Computed values

ordered BaTe0.8S0.2 [Immm, #71] was studied in HSE06 hybrid DFT, where its computed direct band gap equals 2.41 eV, its computed Eg^SOC equals 2.04 eV and its computed Eg^dir (with SOC) equals 2.22 eV.

Within r2SCAN meta-GGA, Ce4GaSbS9 [Aea2, #41] is found to have a computed direct band gap of 0.62 eV.